compound & space group & theory & result \\
\hline
rubidium calcium cadmium bromide Rb$_{2}$CaCdBr$_{6}$ & No. 14 & r2SCAN+rVV10 & computed least direct gap 3.97 eV \\
Ba2Zr6BBr17 & I4/m & DFT-HSE06 & computed least direct gap 1.60 eV; computed band gap with spin-orbit coupling 1.56 eV \\
cesium bismuth fluoride Cs$_{3}$BiF$_{6}$ & No. 14 & DFT-HSE06 & computed least direct gap 6.37 eV; computed band gap with spin-orbit coupling 5.40 eV; computed least direct gap with spin-orbit coupling 5.40 eV \\
C3H9AlCl3P & P21/m & DFT-HSE06 & computed least direct gap 7.16 eV; computed band gap with spin-orbit coupling 6.78 eV \\
potassium strontium neptunium oxide K$_{2}$Sr$_{2}$NpO$_{6}$ & No. 12 & DFT-HSE06 & computed least direct gap 4.36 eV \\
potassium rhenium fluoride KReF$_{6}$ & No. 166 & DFT-HSE06 & computed least direct gap 1.79 eV \\
Cm6ReO12 & R-3 & DFT-HSE06 & computed least direct gap 1.88 eV \\
Ba$_{2}$HgSn intermetallic & No. 225 & DFT-HSE06 & computed least direct gap 0.48 eV; computed band gap with spin-orbit coupling 0.10 eV; computed least direct gap with spin-orbit coupling 0.12 eV \\
Al4 F9 K3 O8 P2 & No. 11 & DFT-HSE06 & computed least direct gap 7.55 eV; computed band gap with spin-orbit coupling 7.55 eV \\
Rb3CaPb2Br9 & P-3m1 & r2SCAN+rVV10 & computed least direct gap 3.29 eV; computed band gap with spin-orbit coupling 2.34 eV \\
cesium silver titanium chloride CsAg$_{2}$TiCl$_{8}$ & No. 2 & DFT-HSE06 & computed least direct gap 0.57 eV \\
NaYTe2 & R-3m & DFT-HSE06 & computed least direct gap 2.97 eV; computed band gap with spin-orbit coupling 1.52 eV; computed least direct gap with spin-orbit coupling 2.64 eV \\